First-principles data

Task: estimate the r2SCAN+rVV10 result for a C atom (bonded to 2 O and C, and to N of the surface) of intact adsorbed acetic acid on bare β-Si3N4(0001) (coverage 0.67 per nm²) (remark: the surface is metastable, as it has a lower form; at best metastable, as a reacted form is lower).
Answer: minimum C–O bond length 1.38 Å, longest C-O bond distance 1.39 Å, r(C-C) 1.52 Å, distance from adsorbate C to the bonded surface N atom 1.52 Å and height along the surface normal, measured from the adsorbate-free slab's topmost heavy atom 1.1 Å